Computed values

Crystal & Space group & Case & Theory & Calculated E$_g$ (direct) [eV] & experiment \\
\hline
orthorhombic KCN & Pmmn & shear strain of +6.75% between the [001] and [100] directions & SCAN0 & 8.063 & - \\
ordered Sn$_{0.5}$Ge$_{0.5}$S$_{0.5}$Se$_{0.5}$ & R3m & 1 GPa & DFT-HSE06 & 0.440 & - \\
Cd$_5$PbS$_6$ & R3 & - & mBJ & 2.723 & - \\
PbBa$_2$S$_3$ & P$\bar{3}$m1 & - & DFT-r2SCAN & 2.419 & - \\
Sc$_2$S$_3$ & R$\bar{3}$c & - & DD-r²SCANH & 2.978 & Sc2S3 (Fddd): band gap = 2.78 eV \\
Bi$_3$GaAl$_2$Rb$_3$H$_3$ & R3 & [1$\bar{1}$00] axis strained uniaxially by +2% & DSH & 0.935 & - \\
ordered Mg$_{0.6}$Zn$_{0.4}$S & I$\bar{4}$m2 & - & DFT-HSE06 & 3.930 & - \\
Li$_2$CsAs & R$\bar{3}$m & - & GW (G₀W₀@r²SCAN) & 1.568 & - \\